Compound; Space group; Case; Functional; Remark; Result
monoclinic K2InCr2HfS8; C2/m, monoclinic; (001) slab, slab: large; RPBE; -; "H adsorption energy (RPBE) -0.21 eV; ΔE_OH* (RPBE) 0.80 eV; H adsorption energy minus OH adsorption energy (RPBE) -1.01 eV"
tetragonal Ti2RuO6; P4_2/mnm, tetragonal; -; r²SCAN+U; -; "rigidity modulus 105 GPa; Young's modulus 275 GPa"
orthorhombic NaSc7V7O28(ClO4); Fmm2, orthorhombic; -; HSE06 hybrid DFT; -; calculated Eg 4.41 eV
rhombohedral Zr3Bi2P2; R-3m, rhombohedral; -; r²SCAN+D4; -; magnetic moment per atom 0.00 Bohr magnetons per atom
orthorhombic ordered Ge0.6875Si0.3125O2; Cmmm, orthorhombic; -; HSE06 hybrid DFT; -; calculated Eg 3.81 eV
trigonal CsTh2As2P; P-3m1, trigonal; elements: metals; r²SCAN+rVV10; -; lowest E_f (antisite pair) 4.47 eV
trigonal LiBa2GaO4; P3_221, trigonal; -; r2SCAN meta-GGA; -; "calculated density 5.26 g cm⁻³; decomposition energy (negative if stable) -32 meV/atom; crystal binding energy relative to isolated atoms 5.05 eV per atom"
monoclinic PdTeO3; P2_1/m, monoclinic; -; optB88-vdW; -; "calculated density 6.07 g cm⁻³; decomposition energy (negative if stable) 66 meV/atom"
triclinic AgScZrTiTe6; P1, triclinic; -; r2SCAN meta-GGA; -; magnetic moment per atom 0.00 Bohr magnetons per atom
monoclinic Si11C13; Cm, monoclinic; ion: Cu, by: interstitial, directions: 1; HSE06 (on a learned potential's structures, which DFT didn't relax again where its forces were small, with any size correction from that potential's own relaxations, and in HSE06's lattice); here with no correction for the supercell's size; HSE06 diffusion barrier for interstitial copper along the most favourable path 1.80 eV
monoclinic Na4CuSc2In3ZrS12; P2_1/m, monoclinic; (21-4) slab; r²SCAN+rVV10; -; specific surface energy 0.54 J/m2
tetragonal Li8Ga; I4/mmm, tetragonal; -; r2SCAN meta-GGA; -; magnetic moment per atom 0.00 Bohr magnetons per atom
Hf2ZrAlN; Cmcm; -; r2SCAN meta-GGA; -; cell volume per atom 16.9 A^3/atom
orthorhombic PaOI3; Pnma, orthorhombic; -; r²SCAN+rVV10; -; cell volume per atom 34.8 A^3/atom
Sr2Y2(CN2)5; C2/m; -; r2SCAN meta-GGA; -; cell volume per atom 14.5 A^3/atom
Zn5In2Sn5N12; Pc; -; HSE06 hybrid DFT; -; calculated Eg 1.23 eV